1. Ba3PtAs4 [Immm, No. 71], neutral helium interstitial (He_i), 40-atom simulation cell, with respect to the elemental phases: r2SCAN+D3(BJ) defect formation energy 0.3 eV
2. TaIrSi [Pnma], neutral Ir vacancy, 24-atom cell, from the pure elements: SCAN+rVV10 (remark: doubtful: it includes the strain energy of another functional's geometry) defect formation energy 3.3 eV
3. CaAu [Cmcm, No. 63], neutral calcium vacancy defect (v_Ca), 24-site supercell, μ_Au at the Au-rich limit: OFR2 (remark: doubtful: it includes the strain energy of another functional's geometry) defect formation energy 0.8 eV
4. Al6As5Sb [C222, No. 21], neutral aluminum vacancy defect (v_Al) (next to 3 As and 1 Sb), 24-atom simulation cell, with respect to the elemental phases: MACE-MPA-0+D3(BJ) (machine-learned potential) defect formation energy 2.5 eV
5. RuRh2 [P-3m1, No. 164], neutral nitrogen interstitial (N_i), 27-site supercell, μ_Ru at the Ru-rich limit: PET-MAD-S 1.6 (machine-learned potential) defect formation energy 1.3 eV
6. HfNi2Si2 [P4/nmm, No. 129], neutral hafnium vacancy defect (v_Hf), 40-atom simulation cell, with respect to the elemental phases: r²SCAN defect formation energy 4.1 eV
7. ordered PbSn2S1.5Se1.5 [P3m1, No. 156], neutral sulfur vacancy defect (v_S) (site 2 of 3), 36-atom simulation cell, with respect to the elemental phases: SevenNet-0 (machine-learned potential) defect formation energy 1.0 eV
8. ScPdNi4 [F-43m, No. 216], neutral palladium-on-nickel antisite (Pd_Ni), 24-atom simulation cell, with respect to the elemental phases: LDA (remark: doubtful: it includes the strain energy of another functional's geometry) defect formation energy -0.1 eV